DFT results

r2SCAN+rVV10 predicts that OH on the bare In$_{0.5}$Ga$_{0.5}$As(110) surface (coverage 0.69 per nm², intact) (remark: the alloy is an ordered stand-in) has a net Bader charge on the adsorbate of -0.65 e, a vacuum level shift on adsorption of 0.26 eV and a magnitude of the adsorbate's Hirshfeld spin moment of 0.00 μB.

scalar-relativistic r2SCAN predicts that a free pair of neutral iridium and gold atoms (lowest electronic state found, relative to the separate atoms) (remark: not checked against measurements; lacks spin-orbit coupling, which matters here) has an interaction energy (1.2 Å apart) of 130.2 eV, an interaction energy (1.3 Å apart) of 82.72 eV, an interaction energy (1.4 Å apart) of 51.97 eV, an interaction energy (1.5 Å apart) of 32.15 eV, an interaction energy (1.6 Å apart) of 19.39 eV and an interaction energy (1.8 Å apart) of 5.875 eV.

r2SCAN-D4//ωB97X-D3(BJ) predicts that the gas-phase dissociative electron attachment e⁻ + Te(OH)(OiPr) → Te(OH) + OiPr⁻ (remark: not checked against measurements) has a thermochemical threshold energy at 0 K of 0.62 eV.

ωB97M-V//r2SCAN+rVV10 gives the reaction O-H* + (O)2Zr(C5H5)(NMe2)* → (O)3Zr(C5H5)* + HNMe2 (later ligand exchange; following O-H* + ZrCp(NMe2)3 → O-Zr(C5H5)(NMe2)2* + HNMe2 and then O-H* + O-Zr(C5H5)(NMe2)2* → (O)2Zr(C5H5)(NMe2)* + HNMe2; the grafted Zr is bonded to two O of the surface) on OH-terminated amorphous SiO$_{2}$ (4.1 OH/nm²) (1.45 nm² cell) (remark: not checked against measurements; may be largely strain; one patch of a glass that a learned potential made) a reaction energy (to the separated products) of 0.16 eV, a reaction energy (to the adsorbed products, before desorption) of -0.45 eV and a desorption energy of the gaseous product of 0.61 eV.